First-principles data

## cubic SnZn2Hg (space group F-43m), at 4 GPa
PET-OMat-S (machine-learned potential) results
volume: 20.1 Å3/atom

## monoclinic Sn4CuAg11 (space group Pm)
SevenNet-0 (machine-learned potential) results
lowest optical-branch frequency at the BZ center (negative for an imaginary mode): 27.54 cm^-1

## rhombohedral B6P (space group R-3m)
PBE results
lowest optical-branch frequency at the BZ center (negative for an imaginary mode): 328.6 cm^-1
orientationally averaged electronic relative permittivity ε_r,∞: 7.540
direction-averaged n(0): 2.746
n_e − n_o: -0.002
lab value: refractive index = 2.8 (at 589 nm, in the basal plane, 300 K)

## tetragonal SrK2H2Cl2 (space group P4/mmm), at 4 GPa
PBE+D3(BJ) results
lattice constant a: 4.353 Å
c: 8.742 Å
density: 2.393 g cm⁻³
mean nearest-neighbor separation: 2.620 Å
⟨d_NN⟩ (Cl site, 10-fold coordination): 3.258 Å

## GeSiSb2O (space group Cc), +1% uniaxial strain along [001]
PBEsol results
first-shell O bond distance (max.): 1.864 Å
mean transverse strain ε_trans: 0.025 %

## orthorhombic RuS2 (space group Pnnm)
LDA (VWN) results
remark: doubtful: it includes the strain energy of another functional's geometry
total energy with respect to the pyrite-type structure: 43.75 meV atom⁻¹

## rhombohedral Li4PCl (space group R-3m), -1% biaxial strain in the (0001) plane
revPBE+D3(BJ) results
CBM effective mass: 0.37 mₑ

## trigonal InY2N3 (space group P-3m1), +2% uniaxial strain along [0001]
PET-OMAD-S (machine-learned potential) results
volume: 13.9 Å3/atom